## Ba2CuH6 [I4/mmm]
OFR2 results
formation energy: -0.4 eV/atom

## tetragonal lithium cadmium scandium telluride (LiCd₂ScTe₄) [I4̄2m]
DFT (PBEsol) results
volume: 33 Å³/atom

## orthorhombic intermetallic TiGa₂ [Cmmm]
DFT (r2SCAN) results
longest distance from Ti to its first shell of neighbours: 3.061 Å

## lithium niobate-type ZnGeO₃, -2.4% biaxial strain in the (11-20) plane
hybrid DFT (HSE06) results
onset of strong absorption (10 per μm): 5.437 eV
reflectance at 589 nm: 10.24 %
refractive index at 589 nm: 1.942
extinction coefficient at 589 nm: 0.000
refractive index at 193 nm: 2.187
extinction coefficient at 193 nm: 0.261

## cubic calcium titanium lead oxide (CaTiPb₂O₆) [F4̄3m]
DFT (LDA) results
volume: 13 Å³/atom

## monoclinic Zr₃SSe₅ [Cm]
r2SCAN+rVV10 results
calculated smallest direct gap: 0.767 eV

## TiSn2Pt2Se10 [P3m1], +2.4% uniaxial strain along [1-100]
rev-vdW-DF2 results
energy relative to the unstrained cell: 4.012 meV/atom
uniaxial stress, positive in tension: 2.366 GPa

## trigonal hafnium zirconium titanium oxide (HfZrTiO₆) [P3m1]
MACE-MPA-0 (machine-learned potential) results
volume: 11 Å³/atom

## HfZrO4 [Cmmm], +2.25% shear strain between [100] and [001]
DFT (PBEsol) results
hole mass (harmonic mean over directions): 1.952 m_e
energy relative to the unstrained cell: 2.052 meV/atom
shear stress: 2.324 GPa

## tetragonal intermetallic MgPdAu₆ [I4/mmm]
DFT (PBEsol) results
bulk modulus: 158 GPa

## SrHOBr [P63mc]
mBEEF results
remark: doubtful: it includes the strain energy of another functional's geometry
formation energy: -2.2 eV/atom

## triclinic CsPH [P1]
DFT (r2SCAN) results
calculated smallest direct gap: 2.344 eV

## orthorhombic intermetallic Ba₂ZnGa [Imm2]
DFT (LDA) results
formation energy: -0.3 eV/atom

## monoclinic gallium fluoride (Ga₂F₃) [C2/m]
DFT (PBEsol) results
onset of strong absorption (10 per μm): 3.115 eV
reflectance at 589 nm: 15.64 %
refractive index at 589 nm: 2.308
extinction coefficient at 589 nm: 0.000
refractive index at 193 nm: 1.519
extinction coefficient at 193 nm: 0.880

## In2Cu2Hf2Se5S [Pm], -3% uniaxial strain along [100]
MACE-MPA-0 (machine-learned potential) results
energy relative to the unstrained cell: 1.143 meV/atom
uniaxial stress, positive in tension: -0.265 GPa

## Ga2TeS [P-3m1], +0.8% uniaxial strain along [1-100]
HSE06+D3 results
volume: 26 Å³/atom